Calculations on a ZnSe(11-20) slab (R3m, No. 160) (thickness t = 10.0 Å) with r2SCAN+SOC (remark: doubtful: it includes the strain energy of another functional's geometry) yield a specific surface energy of 0.40 J/m². When ZnSe (F-43m) is measured, the surface energy is 0.6 J/m² ((110) face, fracture energy, fracture experiments).

Calculations on Ba3Sr5Mg (Imm2, No. 44) with PET-MAD-S 1.6 (machine-learned potential) yield a bulk modulus K of 13 GPa.